Simulation summary

alpha-Al₂O₃ in R3̄c, #167, Be(Al) center, charge +2, spin 3/2, about C3 symmetry, nucleus: O with 4 Al at 1.87 to 2.03 Å, 2.47 Å from the atom with the most spin, mean of 3 alike
functional: PBEsol on HSE06 geometries
¹⁷O A_iso: -4.21 MHz
anisotropic part b of the ¹⁷O hyperfine interaction (A∥ = a_iso + 2b): -9.15 MHz
quadrupolar coupling constant χ of oxygen-17: -1.27 MHz
site spin magnetisation (Voronoi-cell integration): 0.169 electrons

HfO2 in Pca21, Al on Hf's site next to Ti on Hf's site, charge 0, spin 1/2, about C1 symmetry, nucleus: O with 1 Ti at 1.84 Å and 2 Hf at 2.23 to 2.37 Å, 2.76 Å from the atom with the most spin
functional: r²SCAN on HSE06 geometries
remark: a lower, rearranged state exists; the electron may be partly the host's own; in a test radical the isotropic part was over 25% off the all-electron value
¹⁷O A_iso: -9.08 MHz
anisotropic part b of the ¹⁷O hyperfine interaction (A∥ = a_iso + 2b): -6.81 MHz